Calculations on As on N's site next to As on N's site in wurtzite GaN (P63mc) (charge +1, spin 1/2, about Cs symmetry, nucleus: Ga with 3 N at 1.92 to 1.93 Å and 1 As at 2.28 Å, 2.28 Å from the atom with the most spin, mean of 2 alike) with HSE yield a ⁶⁹Ga quadrupolar coupling constant CQ of 13.6 MHz, an asymmetry parameter η of 0.15, a net spin within the atom's Voronoi cell of 0.001 electrons, a local s-channel spin population (PAW-sphere projection) of -0.001 electrons, a PAW-sphere p spin population of the atom of -0.003 electrons and a d-orbital spin population in the atom's PAW sphere of 0.002 electrons. With DD-PBE0 on HSE06 geometries, we obtain for In on Ga's site next to Zn on Ga's site in beta-Ga2O3 (C2/m) (charge 0, spin 1/2, on the Ga site with 4 O at a mean 1.84 Å and the Ga site with 6 O at a mean 2.00 Å, about Cs symmetry, nucleus: Ga with 6 O at 1.88 to 2.10 Å, 4.35 Å from the atom with the most spin, mean of 2 alike) (remark: the sign means little, as η is near 1) a ⁶⁹Ga quadrupolar coupling constant CQ of -17.5 MHz.